Calculations on an O atom (bonded to 2 In, 1 Ga and 1 Zn; to 1 In, 1 Ga and 1 Zn without the defect; 3.10 Å from the defect) at an O vacancy (charge 0; the missing O was bonded to 1 In, 1 Ga and 2 Zn; nearest metals Zn at 1.7 Å, Ga at 1.8 Å, Zn at 2.3 Å, In at 2.4 Å and Zn at 2.9 Å) in amorphous InGaZnO4 (cooled at 3 K/ps) with HSE06 on r2SCAN geometries (remark: such values missed their lab check; a learned potential made the glass; the sign means little, as η is near 1) yield a quadrupole coupling C_Q of ¹⁷O of 3.13 MHz.